Mn7OsIr2Ga2 in I-4m2
functional: r2SCAN meta-GGA
magnetic polarization (J = μ_0M) from r2SCAN: 0.25 T
magnetocrystalline anisotropy field from self-consistent r2SCAN calculations: 120.6 T
theoretical maximum BH product from self-consistent r2SCAN calculations: 12 kJ/m³
hardness parameter κ from self-consistent r2SCAN calculations: 15.59

Fe2NiGa in P4/nmm
functional: r2SCAN meta-GGA
magnetic polarization (J = μ_0M) from r2SCAN: 1.32 T

CrTeI in P21/m
functional: r2SCAN meta-GGA
magnetic polarization (J = μ_0M) from r2SCAN: 0.00 T

Li3Co5Pt8 in P4/mmm
functional: r2SCAN meta-GGA
magnetic polarization (J = μ_0M) from r2SCAN: 0.72 T

CsCr2OsO6 in P63/mcm
functional: r2SCAN meta-GGA
magnetic polarization (J = μ_0M) from r2SCAN: 0.00 T

Co2Si-type diiron phosphide
functional: r2SCAN meta-GGA
magnetic polarization (J = μ_0M) from r2SCAN: 1.07 T

Mn19Pb4As10 in P-3m1
functional: r2SCAN meta-GGA
magnetic polarization (J = μ_0M) from r2SCAN: 0.00 T

Ta2MnB4 in Immm
functional: r2SCAN meta-GGA
magnetic polarization (J = μ_0M) from r2SCAN: 0.00 T

Mn4AsPo2 in I4/mmm
functional: r2SCAN meta-GGA
magnetic polarization (J = μ_0M) from r2SCAN: 0.00 T

chromium monotelluride in P4/nmm
functional: r2SCAN meta-GGA
magnetic polarization (J = μ_0M) from r2SCAN: 0.00 T